DFT results

We ran rev-vdW-DF2 on Sn_6/ML-MoS₂ (ML = monolayer) (most stable configuration found, no reaction with the surface) (remark: the same calculation in r2SCAN+rVV10 missed its lab check) and found that its average adatom–adatom binding energy per atom of the cluster, isolated-adatom reference (positive = attractive) is 1.57 eV, its energy to remove one atom from the cluster as an isolated adatom is 2.20 eV, its ΔE of fission into supported clusters of size 4 and 2 is 2.41 eV and its ΔE of fission into supported clusters of size 3 and 3 is 2.62 eV. When the Ti-Ti pair (Ti on Cu's site) in Cu [Fm-3m] (108-site supercell) is calculated with PBEsol on rescaled r2SCAN geometries (remark: the same calculation in r2SCAN missed its lab check on indium's pairs in Cu and Ag; the interaction reaches far, so further shells and periodic images may matter), the binding energy of the lowest-energy configuration found (positive = attractive) is 0.103 eV. We ran r2SCAN on HSE06 geometries on the Nᵢ defect in zinc-blende BN (charge +1, spin 1, about D2d symmetry, nucleus: B with 4 N at 1.53 to 1.58 Å, 2.51 Å from the atom with the most spin, mean of 4 alike) and found that its ¹¹B quadrupolar coupling constant CQ is -0.45 MHz and its net unpaired spin inside the atomic Voronoi polyhedron is -0.001 electrons. When H₃PO₄-mediated Si–N bond cleavage in the Si(NHSiH₃)(OH)₂-NHSiH₃ cluster model of SiN_x in water (extra explicit waters: 3, etchant: 1 M, mechanism: associative) is calculated with ωB97M-V/SMD//B3LYP-D4 (remark: this method missed its lab check; ωB97M-V's Si-N barriers are far below those from measured etch rates), the gas-phase ΔEel part of the activation Gibbs energy at 25 °C is -51.4 kJ mol⁻¹, the implicit-solvent correction to the activation free energy at 25 °C is 12.6 kJ mol⁻¹, the ZPE contribution to ΔG‡ at 25 °C is 18.4 kJ mol⁻¹, the thermal enthalpy part of the Gibbs energy barrier at 25 °C is -6.4 kJ mol⁻¹ and the entropy term (-TΔS) of the free energy barrier at 25 °C is 69.5 kJ mol⁻¹. We ran ωB97X-D3(BJ) on gaseous RhCp(CO)(CNMe)⁺ (doublet, cation of: carbonyl(cyclopentadienyl)(methyl isocyanide)rhodium) and found that its Hirshfeld charge of the rhodium atom is 0.37 e, its total Hirshfeld charge of the cyclopentadienyl group is 0.26 e, its q_Hirshfeld(CO) is 0.09 e, its Hirshfeld charge on the methyl isocyanide ligand is 0.28 e, its Hirshfeld spin population ρ_spin(Rh) is 0.60 and its Hirshfeld spin density on the cyclopentadienyl ligand is 0.30. We ran HSE06 + Boltzmann transport with a constant mean free path on WAlB MAB phase (r2SCAN-optimized geometry with lattice parameters c < a < b) (remark: the same calculation in r2SCAN missed its lab check; so anisotropic that a polycrystal's value can lie far from the mean) and found that its 1/(e·abs(mean RH)) at 295 K is 0.569 ×10²² cm⁻³ and its Hall mobility at 295 K divided by the mean free path in nm is 4.52 cm² V⁻¹ s⁻¹. We ran DD-PBE0 on one F atom replacing one O atom in amorphous Ga-Zn oxide (Ga:Zn atomic ratio 5:1) (at an O site with original Ga–O bond lengths of 1.84, 1.92 and 1.96 Å) (remark: a learned potential made the glass; not checked against measurements; one site in one model) and found that its O vacancy filling energy relative to ½F₂ (q = 0 empty, q = +1 filled, EF at the CBM, negative if exothermic) is -3.90 eV and its O vacancy filling energy relative to ½F₂ (q = +2 empty, q = +1 filled, EF at the CBM, negative if exothermic) is -5.25 eV. When CF₂ adsorbed at the fluorinated (-111) face of monoclinic HfO₂, 18.3 F per square nanometre (undissociated, 0.76 molecules/nm²) is calculated with rev-vdW-DF2//r2SCAN+rVV10 (remark: not checked against measurements; the surface is metastable, as it has a lower form), the adsorption energy E_ads (negative = exothermic) is -0.79 eV. When the abstraction reaction Zn(C₂H₅)₂ + H → Zn(CH₃CH)(C₂H₅) + H₂ in the gas phase is calculated with ωB97M-V//ωB97X-D3(BJ), the Eckart tunneling coefficient of the highest-lying transition state at 100 °C is 3.5, the Eckart tunneling coefficient of the highest-lying transition state at 200 °C is 2.2, the Eckart tunneling coefficient of the highest-lying transition state at 300 °C is 1.7 and the Eckart tunneling coefficient of the highest-lying transition state at 400 °C is 1.5. When an In atom (bonded to 5 O; 3.25 Å from the defect) at interstitial H (charge -1; as H on metal; nearest metals Zn at 1.6 Å, Zn at 1.7 Å, Zn at 2.9 Å, Zn at 3.1 Å and In at 3.3 Å) in InGaZnO₄ in a low-density amorphous state at 5.53 g/cm³ is calculated with r2SCAN (remark: such values missed their lab check, which had only other elements; a learned potential made the glass; usually not the lowest form at this charge), the C_Q(¹¹⁵In) is 141 MHz and the EFG asymmetry parameter η is 0.56. We ran rev-vdW-DF2 on MoO(NH₂) on Mo/N-terminated β-Mo₂N(001) (remark: this method missed its lab check) and found that its reaction energy to form it from solid molybdenum and gaseous NH₃, H₂O and H₂ is -1.88 eV. We ran r2SCAN on Ga substituting for Al at the (112) antiphase boundary in RuAl [Pm-3m] (R = 1/2[11-1], after in-plane sliding away from the ideal structure) (remark: not checked against measurements) and found that its E_seg at the site nearest the fault plane, negative for binding is -0.107 eV.